Calculated properties

Ni2In (Fd-3m) by PBEsol+DMFT → largest lasting moment of a d shell in the paramagnet 0.186 μB, largest instantaneous moment of a d shell 1.013 μB, mass enhancement of the quasiparticles 1.710
TiHf2B6 (P6/mmm) by LDA → density of states within about 0.2 eV of the Fermi level 0.097 states/eV per atom
Ti2V3CN4 (P-6m2) by r2SCAN → density of states within about 0.2 eV of the Fermi level 0.361 states/eV per atom, spin polarisation near the Fermi level 44.31 %, shear modulus (Hill average) 175.2 GPa, Young's modulus (Hill average) 440.1 GPa, elastic constant C11 561.5 GPa, elastic constant C12 178.0 GPa
Al2B4As3Sb3 (P3m1) by PET-MAD-S 1.6 (machine-learned potential) → shear modulus (Hill average) 63.32 GPa, Young's modulus (Hill average) 153.8 GPa, elastic constant C11 181.2 GPa, elastic constant C12 43.97 GPa, elastic constant C13 36.36 GPa, elastic constant C33 212.2 GPa
Fe3Sn2Pb (Amm2) by r2SCAN → magnetic moment 1.25 μB/atom
WPt2Ni (Pmmm) by PBEsol (remark: without LO-TO splitting) → highest zone-center phonon 221 cm-1
SnGeO4 (P21/c) by SOGGA → volume 9.8 Å³/atom
Mg2BiSbO6 (R-3) by PBEsol → electron effective mass 0.38 m_e
Ca3AgMg2 (P4/mmm) by PBEsol → bulk modulus 30 GPa
Cu5In (C2/m) by HSE06 → theoretical band gap 0.00 eV
LaY4Au (P4/mmm) by HSEsol+SOC → volume 29.6 Å³/atom
BaPtZnIn (R3m), +1.5% uniaxial strain along [0001], other dimensions held by PET-OMAD-S (machine-learned potential) (remark: without LO-TO splitting) → highest zone-center phonon 182 cm-1
Cd3Zn2STe4 (Cm) by Stillinger-Weber (force field) → bulk modulus 50 GPa
tetragonal Ag2CdI4 (I-42m), (100) biaxial strain, ε = +1.2% by HSE06 → theoretical smallest direct gap 2.933 eV, energy relative to the unstrained cell 0.467 meV/atom, mean in-plane stress, positive in tension 0.155 GPa
CoZn2Al6 (P-62m) by BEEF-vdW → volume 15.3 Å³/atom
ScPd2Sb (I4/mmm) by r2SCAN → density 8.902 g/cm³, mean distance to the nearest neighbour 2.876 Å, lattice constant a 4.316 Å, lattice constant c 7.602 Å, mean distance from the Pd site to its 12 nearest neighbours 2.934 Å